Simulation summary

FeMgTeO$_6$ (P312) by r2SCAN+U -> formation energy -1.64 eV atom⁻¹
Ga$_4$Mg$_7$Ba$_3$ (C2/m) by r²SCAN -> calculated VBM–CBM gap 0.00 eV
UCrLi$_2$Se$_4$ (P2/m) by r²SCAN -> calculated VBM–CBM gap 0.00 eV
InVTiC (P$\bar{3}$m1) by r²SCAN -> average Bader charge of Ti 1.47 e, average Bader charge of V 1.20 e, average Bader charge of In -0.67 e, average Bader charge of C -1.99 e
Al$_2$FeZr$_3$Hf$_3$ (P$\bar{6}$2m) by r²SCAN -> maximum sphere-projected spin moment 1.35 μ_B
Sr$_6$N$_2$Po$_3$ (I4/mmm) by r2SCAN+rVV10 -> calculated VBM–CBM gap 0.90 eV
RbFe(SeO4)2 (P321) by r2SCAN+U -> O 2p PDOS per atom integrated over occupied states 4.9, mean energy of the filled oxygen 2p states measured from the valence band edge -2.27 eV
Mn$_2$CoO$_6$ (P$\bar{3}$1m) by r2SCAN+U+rVV10 -> fully spin-polarised energy range at the top of the valence band 0.13 eV, onset of opposite-spin states above the bottom of the conduction band 0.15 eV